DFT results

compound & space group & theory & result \\
\hline
Zr2V3Ge4 & Pnma & r²SCAN & elastic constant (C44) 111 GPa; elastic constant (C55) 96.5 GPa; elastic constant (C66) 102 GPa \\
ZrMoSi & Pnma & r²SCAN & elastic constant (C44) 126 GPa; elastic constant (C55) 107 GPa; elastic constant (C66) 139 GPa \\
Ba3GdInS6 & R-3c & r²SCAN+rVV10 & elastic constant (C11) 93.1 GPa; elastic constant (C12) 34.5 GPa; elastic constant (C13) 29.0 GPa; elastic constant (C33) 122 GPa; elastic constant (C44) 28.1 GPa; elastic constant (C14) 2.8 GPa \\
Ti3Nb2 & I4/mmm & r²SCAN & elastic constant (C11) 142 GPa; elastic constant (C12) 105 GPa; elastic constant (C13) 101 GPa; elastic constant (C33) 138 GPa; elastic constant (C44) 14.3 GPa; elastic constant (C66) 34.7 GPa \\
C14H12CdN8S2 & C2/c & r²SCAN+rVV10 & elastic constant (C46) 0.2 GPa \\
C5H8O5Zn & P2_1/c & r²SCAN+rVV10 & elastic constant (C11) 28.2 GPa; elastic constant (C12) 12.9 GPa; elastic constant (C13) 14.1 GPa; elastic constant (C22) 81.6 GPa; elastic constant (C23) 26.3 GPa; elastic constant (C33) 44.7 GPa \\
CuTe2Cl & P2_1/c & r²SCAN+rVV10 & elastic constant (C44) 13.0 GPa; elastic constant (C55) 9.3 GPa; elastic constant (C66) 25.1 GPa; elastic constant (C15) 2.1 GPa; elastic constant (C25) -0.8 GPa; elastic constant (C35) -1.2 GPa \\
ScPtAlSi & C2/m & r²SCAN & elastic constant (C46) 9.6 GPa \\
Li2MnSnS4 & Pna21 & r²SCAN & elastic constant (C11) 64.9 GPa; elastic constant (C12) 31.1 GPa; elastic constant (C13) 25.8 GPa; elastic constant (C22) 56.6 GPa; elastic constant (C23) 24.5 GPa; elastic constant (C33) 70.7 GPa \\
YAuIn2 & I4/mmm & r²SCAN & elastic constant (C11) 117 GPa; elastic constant (C12) 43.4 GPa; elastic constant (C13) 58.0 GPa; elastic constant (C33) 108 GPa; elastic constant (C44) 44.7 GPa; elastic constant (C66) 22.0 GPa \\
TiSnO4 & Cmmm & r²SCAN & elastic constant (C11) 470 GPa; elastic constant (C12) 12.0 GPa; elastic constant (C13) 167 GPa; elastic constant (C22) 439 GPa; elastic constant (C23) 141 GPa; elastic constant (C33) 472 GPa \\
ordered Hf0.25Zr0.75Ru & R-3m & r²SCAN & elastic constant (C11) 315 GPa; elastic constant (C12) 127 GPa; elastic constant (C13) 147 GPa; elastic constant (C33) 294 GPa; elastic constant (C44) 113 GPa; elastic constant (C14) 28.6 GPa \\
Sc3Ga5O12 & Ia-3d & r²SCAN & elastic constant (C11) 281 GPa; elastic constant (C12) 132 GPa; elastic constant (C44) 94.7 GPa \\
monoclinic ferric arsenate & - & r²SCAN+U & elastic constant (C11) 136 GPa; elastic constant (C12) 50.4 GPa; elastic constant (C13) 74.3 GPa; elastic constant (C22) 146 GPa; elastic constant (C23) 55.2 GPa; elastic constant (C33) 134 GPa \\
CaY2VO6 & P1 & r²SCAN+U & elastic constant (C44) 65.2 GPa; elastic constant (C55) 62.9 GPa; elastic constant (C66) 67.0 GPa; elastic constant (C14) -0.9 GPa; elastic constant (C15) 11.8 GPa; elastic constant (C16) 3.4 GPa \\
EuHCl & P4/nmm & r²SCAN & elastic constant (C11) 85.3 GPa; elastic constant (C12) 25.6 GPa; elastic constant (C13) 31.5 GPa; elastic constant (C33) 63.5 GPa; elastic constant (C44) 31.6 GPa; elastic constant (C66) 35.0 GPa \\
HfZr2NiPt2Al3 & Amm2 & r²SCAN & elastic constant (C44) 84.4 GPa; elastic constant (C55) 103 GPa; elastic constant (C66) 107 GPa \\
DyIr2Si2 & I4/mmm & r²SCAN & elastic constant (C11) 338 GPa; elastic constant (C12) 150 GPa; elastic constant (C13) 107 GPa; elastic constant (C33) 321 GPa; elastic constant (C44) 109 GPa; elastic constant (C66) 157 GPa \\
Sr3AgSbO6 & R-3c & r²SCAN & elastic constant (C11) 163 GPa; elastic constant (C12) 74.4 GPa; elastic constant (C13) 58.0 GPa; elastic constant (C33) 218 GPa; elastic constant (C44) 46.8 GPa; elastic constant (C14) -6.1 GPa \\
AlPSe2S2 & P1 & r²SCAN+rVV10 & elastic constant (C44) 31.3 GPa; elastic constant (C55) 30.8 GPa; elastic constant (C66) 15.4 GPa; elastic constant (C14) 2.0 GPa; elastic constant (C15) -2.7 GPa; elastic constant (C16) -1.7 GPa \\
HfGe2 & P6222 & r²SCAN & elastic constant (C11) 255 GPa; elastic constant (C12) 50.9 GPa; elastic constant (C13) 50.4 GPa; elastic constant (C33) 330 GPa; elastic constant (C44) 75.3 GPa \\
Ba7In10 & R-3m & r²SCAN & elastic constant (C11) 57.4 GPa; elastic constant (C12) 15.6 GPa; elastic constant (C13) 16.1 GPa; elastic constant (C33) 54.4 GPa; elastic constant (C44) 14.3 GPa; elastic constant (C14) -0.9 GPa \\
La4RuAg2 & C2/m & r²SCAN & elastic constant (C46) -3.2 GPa \\
Mg3Rh4Bi & R-3m & r²SCAN & elastic constant (C11) 241 GPa; elastic constant (C12) 90.3 GPa; elastic constant (C13) 82.2 GPa; elastic constant (C33) 250 GPa; elastic constant (C44) 67.8 GPa; elastic constant (C14) -8.1 GPa \\